First-principles data

r2SCAN+rVV10 run on free-standing (010) slab of nonpolar orthorhombic (Pbcn) ZrO2 with 5 cation layers, indexed on a 5.0 × 5.6 × 5.2 Å cell, bare (remark: not checked against measurements; the Pbcn crystal isn't quite a minimum; it may have no barrier to the lower form; only metastable; the k-mesh can miss a band edge) finished: ionisation potential referenced to the higher of the two faces' vacuum levels = 4.55 eV, ionization potential (IP) at the face with the lower vacuum level = 4.51 eV, E_vac − E_CBM at the surface with the higher vacuum level = 1.34 eV, electron affinity (EA) on the lower-vacuum-level side = 1.31 eV, computed band-gap energy (counting any surface states) = 3.20 eV
one-shot HSE06 on r2SCAN+rVV10 orbitals and geometries run on vacuum-separated Hf0.5Zr0.5O2 (-111) slab containing 5 cation layers and constructed from the monoclinic structure (space group P21/c), Hf and Zr in alternate planes, with 1 NH3 taken up on each face per 44 Å² cell (remark: this method missed its lab check; sensitive to the arrangement of H; the k-mesh can miss a band edge) finished: average bulk-referenced IP of the two surfaces = 6.41 eV
one-shot HSE06 on r2SCAN+rVV10 orbitals and geometries run on free-standing HfO2 slab (parent phase: tetragonal P42/nmc, orientation: (100), cation layers: 4), indexed on a 3.6 × 3.6 × 5.2 Å cell, bare (remark: not checked against measurements; the film left that phase as it relaxed, and what it became depends on the search; the k-mesh can miss a band edge) finished: two-surface average ionization energy (IE) = 6.82 eV, electron affinity referenced to the mean vacuum level of the two surfaces = 1.42 eV, computed band-gap energy (counting any surface states) = 5.40 eV